With HSE06, we obtain for TiSi3C4 [P3m1, No. 156] (under uniaxial strain of +1.6% in the [1-100] direction) a theoretical min. direct gap of 2.230 eV.

With r2SCAN, we obtain for Cu3Au-type InNi3 (under uniaxial strain of -1.2% in the [001] direction) (remark: without LO-TO splitting) a highest phonon wavenumber at q = 0 (without LO–TO splitting) of 260 1/cm.

With r2SCAN+rVV10, we obtain for MnCdZnO3 [P-3m1] (remark: not the ground state) a near-Fermi-level density of states (DOS, window half-width ≈ 0.4 eV) of 0.223 states/eV per atom, a near-E_F spin polarization of 97.73 % and a maximum atom-resolved spin moment of 4.383 Bohr magnetons.

With r2SCAN, we obtain for AgNi3Fe2 [P4/mmm, No. 123] (remark: doubtful: it relaxed to a cell whose proportions differ from the given one's by over 8%) a lowest zone-center optical phonon frequency (negative if imaginary) of 88.41 1/cm.

With PBEsol, we obtain for ZnAg2SiS2Te2 [Fmm2, No. 42] a transverse sound velocity v_t of the polycrystalline aggregate of 1.783 km s⁻¹ and a Θ_D (elastic) of 206.3 K.

With HSE06, we obtain for PbVO2 [R-3m, No. 166] (under uniaxial strain of +1% in the [1-100] direction) a magnetization M of 0.49 μB per atom.

With PBEsol, we obtain for RhRuBa2Ge2 [P-4m2, No. 115] (under uniaxial strain of +0.5% in the [100] direction) (remark: without LO-TO splitting) a highest phonon wavenumber at q = 0 (without LO–TO splitting) of 256 1/cm.

Calculations on LiScSTe [R-3m, No. 166] with LDA yield a formation energy from the elements of -1.45 eV atom⁻¹.

Calculations on AgSbSn [Amm2] with PBEsol yield a lowest zone-center optical phonon frequency (negative if imaginary) of 38.93 1/cm.

With r2SCAN, we obtain for CuHf2C [P6_3/mmc, No. 194] a mean atomic volume of 15.3 Å³ per atom.

With SevenNet-0 (machine-learned potential), we obtain for ScZn2 [P-62m] (remark: doubtful: it relaxed to a cell whose proportions differ from the given one's by over 8%) a mean atomic volume of 17.4 Å³ per atom.

With PBEsol, we obtain for AgEuSF [P4/nmm, No. 129] a lowest zone-center optical phonon frequency (negative if imaginary) of 44.22 1/cm.

With HSE12, we obtain for A15 Fe a lowest zone-center optical phonon frequency (negative if imaginary) of -83.47 1/cm.

With HSE06, we obtain for B19 IrW ((010) plane strained biaxially by -2.25%) a lowest zone-center optical phonon frequency (negative if imaginary) of 82.03 1/cm.

Calculations on Mg5S2Te3 [I-4m2, No. 119] (shear strain of +1.8% between the [110] and [001] directions) with OFR2 yield an energy relative to the unstrained structure of 0.504 meV per atom and a τ of 0.359 GPa.

Calculations on SnCs2P2 [Ibam, No. 72] with r2SCAN (remark: without LO-TO splitting) yield a highest phonon wavenumber at q = 0 (without LO–TO splitting) of 327 1/cm.

With PBEsol, we obtain for RbCsTeF6 [P3, No. 143] ((0001) plane strained biaxially by +0.5%) (remark: without LO-TO splitting) a highest phonon wavenumber at q = 0 (without LO–TO splitting) of 504 1/cm.

Calculations on zinc-blende InSb [F-43m] (+3% biaxial strain in the (001) plane, other dimensions held) with WC yield an energy relative to the unstrained structure of 15.02 meV per atom and an average of the two in-plane principal stresses (tension taken as positive) of 2.536 GPa.

With r2SCAN+D3(BJ)+SOC, we obtain for MoVN2 [Amm2, No. 38] a near-Fermi-level density of states (DOS, window half-width ≈ 0.2 eV) of 0.469 states/eV per atom.

With r2SCAN, we obtain for AlCuPt2 [P4/mmm, No. 123] a near-Fermi-level density of states (DOS, window half-width ≈ 0.2 eV) of 0.182 states/eV per atom and an average band velocity magnitude at E_F of 6.454 10⁵ m/s.

Calculations on LiMgP [R-3m] with PET-OMAD-S (machine-learned potential) (remark: without LO-TO splitting) yield a highest phonon wavenumber at q = 0 (without LO–TO splitting) of 365 1/cm.

Calculations on In4Al3P4Sb3 [R3m] with PET-MAD-S 1.6 (machine-learned potential) yield a Hill shear modulus of 27.99 GPa, a Hill Young's modulus E_H of 72.35 GPa, an elastic stiffness constant C11 of 99.97 GPa, an elastic stiffness constant C12 of 39.61 GPa, an elastic stiffness constant C13 of 32.45 GPa and an elastic stiffness constant C33 of 114.4 GPa.

With PBEsol+DMFT, we obtain for HfNbS4 [P-6m2, No. 187] a largest lasting magnetic moment of any d shell in the paramagnetic regime of 0.301 Bohr magnetons, a maximum equal-time d-shell moment of 1.693 Bohr magnetons and a quasiparticle mass renormalisation of 1.227.

With PBEsol, we obtain for SnCdPbMgTe4 [P2/m, No. 10] (remark: without LO-TO splitting) a highest phonon wavenumber at q = 0 (without LO–TO splitting) of 179 1/cm.

With rev-vdW-DF2, we obtain for Ru6WNbSi4 [I4/mmm, No. 139] (under 6 GPa) a near-Fermi-level density of states (DOS, window half-width ≈ 0.4 eV) of 0.497 states/eV per atom.

With PBEsol, we obtain for BiSbO4 [I4_1/a, No. 88] a theoretical bandgap of 2.28 eV.

With HSE06, we obtain for Rb2CrF4 [I4/mmm] a formation energy from the elements of -2.82 eV atom⁻¹.

With LDA, we obtain for Au2BrI [P-42_1m, No. 113] (under 1 GPa) a lowest zone-center optical phonon frequency (negative if imaginary) of 14.96 1/cm.

With PBEsol, we obtain for Mg2CaSb2O8 [P-3, No. 147] a bulk elastic modulus of 72 GPa.

With EAM (force field), we obtain for AgCu5 [P-6m2, No. 187] an elastic stiffness constant C44 of 17.98 GPa, a ν_H of 0.409, an isotropic aggregate V_P of 4.016 km s⁻¹, a transverse sound velocity v_t of the polycrystalline aggregate of 1.573 km s⁻¹ and a Θ_D (elastic) of 225.4 K.

Calculations on SnMgBaSe4 [P4/nbm, No. 125] with PBEsol yield a Θ_D (elastic) of 175.3 K.

With PET-OMAD-S (machine-learned potential), we obtain for Sc3MgGa2 [P4/mmm] (on the lattice of Sc3ZnGa2) (remark: without LO-TO splitting) a highest phonon wavenumber at q = 0 (without LO–TO splitting) of 301 1/cm.